ordered HgS₀.₈Te₀.₂ in R3m; PBEsol; E_f -0.16 eV per atom
GaB₂NP₂ in P3m1; PBEsol; E_f -0.48 eV per atom
TiGe₃Te₈ in P2; HSE06; E_f -0.08 eV per atom
Ag₂ZnPt in P6̄m2; HSE06 (remark: doubtful: it includes the strain energy of another functional's geometry); E_f -0.06 eV per atom
GaSc₆N₇ in Immm; MACE-MPA-0 (machine-learned potential); E_f -1.66 eV per atom
AlCuMo in Fmmm; SevenNet-0 (machine-learned potential) (remark: doubtful: it relaxed to a cell whose proportions differ from the given one's by over 8%); E_f -0.08 eV per atom
Hg₂Li₂TeSe in C2/m; HSE06; E_f -0.68 eV per atom
CdNS₃ in R3̄; vdW-DF-cx (remark: doubtful: it includes the strain energy of another functional's geometry); E_f -0.05 eV per atom
Ir₅Cr in Cmmm; PBEsol; E_f -0.14 eV per atom
BiSr₂Cl in R3̄m; optB88-vdW; E_f -1.63 eV per atom
HgSiF₆ in R3̄; PBEsol+D3; E_f -2.63 eV per atom
TiScP₂ in R3̄m; MACE-MPA-0 (machine-learned potential); E_f -1.32 eV per atom